Computed values

Si(100)-(2×1), with one OH and one H on each dimer, and every OH on the same side of the row, band of the C-C stretch of CH3 bonded to C (mixed with the rock of CH3 bonded to C; the higher in wavenumber of 2 such; 2 modes per cell) at the reacting site after the step O-H* + Hf(NEtMe)4 → O-Hf(NEtMe)3* + HNEtMe, 1.2 nm² cell by r²SCAN+rVV10 (remark: not checked against measurements; the product may have lower forms) → infrared intensity (per cell, field normal to the surface) 1.9 km/mol
amorphous Ga-Zn-O with Ga:Zn = 1:2, Ga atom (bonded to 4 O at 1.80 to 1.85 Å), undefected host, quenched structure no. 7 by r²SCAN (remark: such values missed their lab check; a learned potential made the glass) → quadrupole coupling C_Q of ⁷¹Ga 17.3 MHz, field-gradient asymmetry η 0.79
clean Cu2O(111), surface Cu atom (bonded to O, and to I of the adsorbate; 0.6 Å below the adsorbate-free surface's top heavy atom; one of 2 alike) beside reacted SiH2I2 (split into H2ISi (on Cu and O) and I (on Cu)), θ = 0.81 nm⁻² by HSE06 ΔSCF on r²SCAN+rVV10 geometries (remark: its lab check passed, but had no case like this; another termination may be more stable; the surface is metastable, as it has a lower form; includes a rearrangement of the slab; its calibration, in a metal, may not carry over; other products may be lower; less sure for a transition metal in a compound) → core-level Cu 2p3/2 binding energy (from the vacuum level of the adsorbate-free surface, calibrated to one measured line) 937.91 eV
product complex of the gas-phase ligand exchange Rh(acac)(cod) + SiH(CH3)3 → RhH(cod) + Si(CH3)3(OC(CH3)(CHC(CH3)(O))), singlet; acac: acetylacetonate, cod: 1,5-cyclooctadiene by ωB97X-D3(BJ) → entropy at 298 K and 1 bar relative to the separated reactants -172.9 J/(mol K), total Hirshfeld charge on the first reactant's atoms -0.08 e
wurtzite Al0.67Sc0.33N with Zn on 8.33% of the cation sites and O on 8.33% of the anion sites, zero external stress, single Al28Sc16Zn4N44O4 SQS cell, concerted ferroelectric switching via layered hexagonal geometry by PBEsol (remark: the same calculation in r2SCAN+rVV10 missed its lab check; real films switch at far lower fields) → intrinsic coercive field from the path's steepest slope (forward) 9.0 MV/cm, intrinsic coercive field from the path's steepest slope (backward) 8.0 MV/cm
wurtzite GaN (P63mc), Li on Ga's site next to Zn on Ga's site, net spin 2 μB at charge +1 and 1 μB at charge 0 by DD-r²SCAN (remark: such values missed their lab check) → relaxation energy (charge +1, from the geometry of charge 0) 0.88 eV, Huang Rhys factor (charge +1, from the geometry of charge 0) 21, effective phonon energy (charge +1, along the +1/0 configuration coordinate) 39 meV, relaxation energy (charge 0, from the geometry of charge +1) 1.04 eV, Huang Rhys factor (charge 0, from the geometry of charge +1) 22, effective phonon energy (charge 0, along the +1/0 configuration coordinate) 43 meV
an O vacancy in amorphous InGaZnO4 (cooled at 270 K/ps), 168-atom sample no. 8 by HSE06 (relaxed in HSE06) + transition-state theory with r²SCAN prefactors (remark: a learned potential made the glass; not checked against measurements; corrected for the glass's own relaxation) → activation energy of the defect's diffusivity (charge +2, 100 to 400 °C) 1.11 eV
Pca2₁ HfO2 with Si on 6.25% and Sn on 6.25% of the cation sites, zero external stress, random alloy modelled by one Hf28Si2Sn2O64 SQS by LDA (remark: not checked against measurements; the polar phase is strongly distorted) → theoretical band gap (counting any defect levels) 3.90 eV
Co (Fm-3m, No. 225), Mn-N pair (Mn on Co's site and interstitial N), supercell size: 108 sites by PBEsol on rescaled r²SCAN geometries (remark: not checked against measurements; the functionals find different magnetic states; only an order of magnitude, with no vibrational entropy) → log10 of the equilibrium pairing constant (the pairs' concentration over the product of the lone atoms', all per host atom, in dilute solution at 100 °C) 4.7, log10 of the equilibrium pairing constant (the pairs' concentration over the product of the lone atoms', all per host atom, in dilute solution at 400 °C) 3.0
bare Rh(111), reaction W(CO)6 → W(CO)5* + CO* (dissociative adsorption), 0.99 nm² cell by rev-vdW-DF2//r²SCAN+rVV10 (remark: not checked against measurements; its electronic state is in doubt; r2SCAN+rVV10's magnetism here may be an artefact) → adsorption energy before reaction (negative if bound) -2.65 eV, reaction energy (from the separated reactants to the product) -3.66 eV
gas-phase dissociation Mg(EtCp)(NH2) → Mg(EtCp) + NH2 by PBE0-D3(BJ)//ωB97X-D3(BJ) (remark: not checked against measurements) → bond dissociation energy at 0 K 3.40 eV
rhombohedral LaAlO3 (R-3c, No. 167), F–H defect pair (F_O–H_i), charge 0, C1 symmetry, local vibrational mode: the highest of 3 by r²SCAN → share of the mode's kinetic energy (on the defect's H) 0.98, angle of the motion from the c axis (for the defect's H) 63 degrees
interstitial H in amorphous In-Si-Zn oxide (In:Si:Zn = 3:1:2) by r²SCAN (remark: a learned potential made the glass; not checked against measurements; the RPA puts such levels lower in energy) → standard deviation over sites of the transition level (+1/-1, counting only the hydride at -1) 0.28 eV
O diffusion along the coincidence interface of Mo(110) with N-terminated TiN(111), 14:13 lattice match, 0.8° rotation, strains of 0.2% and -2.7% in TiN by r²SCAN (remark: this method missed its lab check; an idealized interface) → segregation energy from its most stable site in bulk Mo (negative if bound) -2.16 eV
reaction MoO2(acac)2* + O* → MoO2(acac)* + CH3C(O)2CHC(CH3)O* on Mo(111), acac: acetylacetonate by RPBE//rev-vdW-DF2 (remark: this method puts whole depositions too far uphill) → reaction energy (each species adsorbed separately) -0.37 eV
zinc blende Si0.5Ge0.5, Au on the Si site (AuSi), an ordered alloy, charge 0, spin 1/2, about Cs symmetry, nucleus: Au with 4 Ge at 2.43 to 2.51 Å, part of the defect, 2.5 Å from the atom with the most spin by PBEsol on HSE06 geometries (remark: transition-metal guests' couplings missed their lab check; not the lowest state that a search found; the ground state is unsure; sensitive to the k-mesh; rough, as it's sensitive to the k-mesh; the orbital term is left out, and may be large) → isotropic ¹⁹⁷Au hyperfine coupling a -10.7 MHz, axial ¹⁹⁷Au hyperfine coupling b (A∥ = a + 2b) -8.14 MHz
alpha-Al2O3 (R-3c), Be on Al's site, net spin 2 μB at charge +1 and 1 μB at charge 0 by DD-r²SCAN (remark: such values missed their lab check) → vertical emission energy if radiative (electron capture at charge +1) 6.64 eV, vertical photoionization energy (electron release from charge 0) 9.77 eV, vertical emission energy if radiative (hole capture at charge 0) 0.38 eV, vertical photoionization energy (hole release from charge +1) 3.51 eV
cubic Y2O3 (Ia-3, No. 206), native O interstitial (O_i), total spin moment of 1 μB in the +1 charge state and 0 μB in the 0 charge state by HSE06 (remark: from an extrapolated curve; such values missed their lab check) → relaxation energy (charge +1, from the geometry of charge 0) 1.30 eV, Huang Rhys factor (charge +1, from the geometry of charge 0) 42
Ge (Fd-3m, No. 227), ordered alloy with Pb on 1 of 16 Ge sites, neutral Ge15Pb supercell, space group F-43m, (111)[11-2] shear, all other stress components relaxed by r²SCAN → strain energy (at 21% shear strain) 100.6 meV/atom, strain energy (at 24.5% shear strain) 127.5 meV/atom, strain energy (at 28% shear strain) 154.8 meV/atom, strain energy (at 31.5% shear strain) 182.1 meV/atom, strain energy (at 35% shear strain) 209.6 meV/atom, strain energy (at 38.5% shear strain) 235.8 meV/atom
alpha-BeO, S diffusing interstitially, path: the lowest for long-range travel along one line, charge +2 by r²SCAN (remark: a rival form or path lies close; not checked against measurements) → migration volume (positive if pressure raises the barrier) 1.7 Å³, slope of the migration barrier with tensile biaxial strain in the (001) plane -95 meV/%, slope of the migration barrier with tensile strain under uniaxial stress along [100] (minimum over orientations) -49 meV/%, slope of the migration barrier with tensile strain under uniaxial stress along [100] (maximum over orientations) -19 meV/%
(010) YF3 with one additional YF3 unit, reaction Y* + 3 F* + 2 SiCl4(g) → YFCl2(g) + 2 SiFCl3(g) at the added Y atom (originally bonded to 6 F), 1.66 nm² supercell by RPBE//r²SCAN+rVV10 (remark: r2SCAN+rVV10 missed its lab check on which materials etch) → overall reaction energy per atom removed 1.13 eV
amorphous In-Ga-O with In:Ga = 1:2, In atom (neighbours O at 2.07, 2.12, 2.14, 2.19 and 2.26 Å; nearest metal Ga at 2.95 Å; 2.86 Å from the defect) at interstitial H (charge +1; as a hydroxyl; nearest metals Ga at 2.5 Å, In at 2.9 Å, In at 2.9 Å, Ga at 3.0 Å and Ga at 3.2 Å) by LAK on r²SCAN geometries (remark: such values missed their lab check, which had only other elements; a learned potential made the glass; the structure isn't a minimum in HSE06) → quadrupole coupling C_Q of ¹¹⁵In 199 MHz, field-gradient asymmetry η 0.84
TiO2 (bulk) (P42/mnm), etch reaction TiO2(s) + 4 CH3SH(g) → Ti(SCH3)4(g) + 2 H2O(g) by r²SCAN+rVV10 → overall reaction energy per atom removed 2.43 eV
monoclinic HfO2 (P21/c, No. 14), Ca–Zr defect pair (CaHf–ZrHf), charge -1, spin 1/2, about C1 symmetry, nucleus: Zr with 7 O at 1.95 to 2.30 Å, part of the defect, 3.83 Å from the atom with the most spin by PBEsol on HSE06 geometries (remark: this charge is never the stable one) → net spin on the atom (in its Voronoi cell) 0.000 electrons
bixbyite In2O3 (Ia-3), Ga on In's site next to a vacancy of In, on the In site with 6 O neighbours at a mean 2.19 Å and the In site with 6 O neighbours at a mean 2.19 Å, net spin 1 μB at charge -2 and 0 μB at charge -3, in a metastable form at charge -3 by HISS (remark: one charge is never the lowest (negative U); this method missed its lab check) → transition level above valence band (-2/-3) 2.68 eV, transition level below conduction band (-2/-3) 0.87 eV
dissociation of [Cr(NH2OH)(H2O)5]³⁺ into [Cr(NH2OH)(OH)(H2O)4]²⁺ and H⁺ in water, ligand, in any protonation state: hydroxylamine by ωB97M-V/SMD//B3LYP-D4 with no outer waters and a literature proton hydration energy (remark: this method missed its lab check; the method's mean absolute error on like measurements is 4.1 log units) → pKa at 25 °C -4.8, standard Gibbs energy of reaction at 25 °C -27.6 kJ/mol
ZrF4 (bulk) (C2/c), etch reaction ZrF4(s) + CH3COOH(g) → ZrF3(CH3COO)(g) + HF(g) by r²SCAN+rVV10 → overall reaction energy per atom removed 2.69 eV
bare CoO(100), reaction CoCl2(NH3)* + 2 H* (on O) → Co vacancy holding 2 H + CoCl2(NH3)(g) at a top Co atom (originally bonded to 5 O), 1.42 nm² cell by RPBE//r²SCAN+rVV10 (remark: not checked against measurements; a structure isn't fully relaxed) → desorption energy of the etch product 1.01 eV
wurtzite AlN (P63mc, No. 186), Ir on the Al site (IrAl), charge -1, spin 3/2, about C3v symmetry, nucleus: Ir with 4 N at 2.10 to 2.14 Å, part of the defect and with the most spin by r²SCAN on HSE06 geometries → net spin on the atom (in its Voronoi cell) 1.874 electrons
B_Si associated with H near the interface between SiO2 and Si(001), model 2, depth in a-SiO2 = 0.6 Å, relative to interface 1 by HSE06 (remark: one site in one model; not checked against measurements) → binding energy (positive if bound) relative to interstitial H 7.0 Å into the Si (Fermi level at the VBM of Si) 1.37 eV, binding energy (positive if bound) relative to interstitial H 7.0 Å into the Si (Fermi level at mid-gap of Si) 2.20 eV, binding energy (positive if bound) relative to interstitial H 7.0 Å into the Si (Fermi level at the CBM of Si) 1.85 eV
BAs (F-43m), in uniaxial strain normal to (111), lateral lattice held by PBEsol (remark: not checked against measurements) → ideal strength in uniaxial strain (first peak of the true stress) 28.8 GPa, engineering tensile strain at the peak stress 15 %
regular Si-Si bond with 2 added H atoms near the SiO2/Si0.5Ge0.5(001) interface, Si0.5Ge0.5 strained to Si, 1.6 Å from interface 1 on the Si0.5Ge0.5 side by HSE06 (remark: one site in one model; one charge is only metastable; the passivant doesn't stay bonded at the defect; the defect moves or rebonds away from this site; its rebonding leaves an atom further out short of a bond; its depth differs with its charge; this method missed its lab check) → transition level above valence band of Si0.5Ge0.5 (+2/+1) -0.45 eV